When Br2 Pd1 Se6 (space group P-1) is calculated with r2SCAN with independent particles and HSE06's gap, the maximum theoretical power conversion efficiency (PCE) of a solar absorber layer 50 nm thick is 12.3 %.
When K2Na3Au5H15 (space group C2/m) is calculated with r2SCAN with independent particles and HSE06's gap, the maximum theoretical power conversion efficiency (PCE) of a solar absorber layer 50 nm thick is 24.6 %.
We ran an independent-particle absorption spectrum (r2SCAN+rVV10, shifted to HSE06's gap) on Na4CdP2 (space group R-3m) and found that its maximum theoretical power conversion efficiency (PCE) of a solar absorber layer 50 nm thick is 7.9 %, its birefringence at 589 nm is 0.913, its optical constant n at 589 nm is 2.88 and its calculated blueshift of the optical absorption onset from the electronic band gap is 0.54 eV.
We ran r2SCAN with independent particles and HSE06's gap on Cu1 H3 K1 (space group I4/mmm) and found that its maximum theoretical power conversion efficiency (PCE) of a solar absorber layer 50 nm thick is 27.6 %.
We ran r2SCAN with independent particles and HSE06's gap on Ba1 Ge1 S1 Te1 (space group Pmn21) and found that its maximum theoretical power conversion efficiency (PCE) of a solar absorber layer 50 nm thick is 22.2 %.